Task: estimate the PBEsol result for La2YO3 (P-3m1) (+1.2% biaxial strain in the (0001) plane) (remark: without LO-TO splitting).
Answer: highest-frequency Γ mode without LO–TO splitting 368 cm⁻¹

Task: estimate the HSE06 result for wurtz-stannite CZSiS (at 2.5 GPa).
Answer: theoretical smallest direct gap 2.833 eV
Experimentally, Cu2ZnSiS4 (wurtz-stannite, Pmn21) at ambient pressure has a smallest direct gap of 3.32 eV (300 K).

Q: What does rev-vdW-DF2+U+SOC give for LuHBr₂ (P6₃/mmc, no. 194)?
A: The harmonic average of the effective mass of holes over crystal directions is 1.002 mₑ.

Task: estimate the WC result for Au₆PdLi (I4/mmm, no. 139).
Answer: density of states N(E) averaged over approximately E_F ± 0.2 eV 0.317 states/eV per atom

Q: What does PBEsol give for LaMg₂S₃ (P-3m1, no. 164)?
A: The volume per atom is 19.7 Å3/atom.

Q: What does HSE06 give for Ag7Si (Fm-3m)?
A: The formation energy is 0.11 eV/atom.

Q: What does PBEsol give for W₃NbCN₃ (P3m1, no. 156)?
A: The formation energy is -0.48 eV/atom.

Q: What does r2SCAN give for IrY₂Si₂ (P4/mbm, no. 127)?
A: The a-axis length is 6.497 Å, the cell parameter along the c axis is 4.477 Å, the crystal density is 7.490 g/cc and the avg. NN distance r_NN is 2.626 Å.

Task: estimate the PBEsol+SOC result for W₂VNb (Fm-3m, no. 225).
Answer: theoretical energy band gap 0.00 eV

Task: estimate the BLYP result for HgW₈ (I4/mmm, no. 139).
Answer: density of states N(E) averaged over approximately E_F ± 0.2 eV 0.767 states/eV per atom

Task: estimate the PBEsol+DMFT result for InRh₃ (Pm-3m, no. 221).
Answer: largest long-lived d-shell local moment in the paramagnetic state 0.111 Bohr magnetons, max. instantaneous d moment 1.244 Bohr magnetons and mass enhancement m*/m 1.218

Q: What does r2SCAN give for Al₃YSc₂N₆ (P3m1, no. 156)?
A: The harmonic average of the effective mass of holes over crystal directions is 0.458 mₑ.